r2SCAN gives Ta12V36BeC12 [Pm] (no spin) a theoretical density of 9.35 g/cc, an E_coh of 6.23 eV atom⁻¹ and a total density of states (TDOS) at EF of 0.549 per eV per atom.

r2SCAN predicts that orthorhombic Sc6Cu2Ga [No. 71] has a B0 of 75 GPa.

r2SCAN+rVV10 gives the tetragonal AgCuZnSiTe4 (102) surface [No. 82] a surface energy γ of 0.45 J/m2.

PBEsol gives the orthorhombic Y2Si (001) surface [No. 63] a surface energy γ of 1.24 J/m2.